Calculated properties

Task: estimate the r2SCAN on r2SCAN+rVV10 geometries result for a surface Zn atom (bonded to 3 O, and to N of the adsorbate; 1.2 Å below the adsorbate-free surface's top heavy atom; one of 2 alike) beside the adsorbed product of the step OH* + NH3 → NH2* + H2O on hydroxylated (0001) surface of wurtzite ZnO with 5.6 bridging OH groups per nm² (adsorption density 0.92 nm⁻²) (remark: the slab has an unscreened polarization field; the product may have lower forms).
Answer: ground-state Bader charge of Zn 1.23 e and final-state Bader charge of Zn, including the core-hole charge 1.81 e